DFT results

Formula; Symmetry; System; Theory; Magnetization M [μ_B/atom]
Cr2Ru2Fe2InGa; P-4m2, #115; (1+1) SL; DFT-PBEsol; 0.27